DFT results

DFT-PBEsol gives BaAlPO3F2 (space group P-62c) a directionally averaged hole effective mass (harmonic mean) of 3.239 m_0.

AM05 gives ordered BaZr0.5Ti0.5O3 (space group Fm-3m) (-1.5% uniaxial deformation along [110]) a directionally averaged hole effective mass (harmonic mean) of 1.162 m_0, an E_strained − E_unstrained of 2.593 meV per atom and a tension-positive uniaxial stress of -4.084 GPa.

SCAN gives Pb5STe4 (space group I4/mmm) (at 0.5 GPa) a directionally averaged hole effective mass (harmonic mean) of 0.122 m_0.

DFT-PBEsol gives HfSnO4 (space group P4/mmm) (in the unit cell of HfTiO4) a directionally averaged hole effective mass (harmonic mean) of 0.858 m_0.

DFT-PBEsol predicts that In2GaP3 (space group P3m1) (+0.75% uniaxial deformation along [0001]) has a directionally averaged hole effective mass (harmonic mean) of 0.135 m_0, an E_strained − E_unstrained of 0.506 meV per atom and a tension-positive uniaxial stress of 0.914 GPa.

DFT (LDA) predicts that PbSi2N4 (space group Pm) (remark: doubtful) has a directionally averaged hole effective mass (harmonic mean) of 2.280 m_0.

vdW-DF-cx predicts that SnHfSi2O8 (space group Pm) has a directionally averaged hole effective mass (harmonic mean) of 1.706 m_0.

LAK predicts that MgZn3O4 (space group Pmm2) (remark: doubtful) has a directionally averaged hole effective mass (harmonic mean) of 0.789 m_0.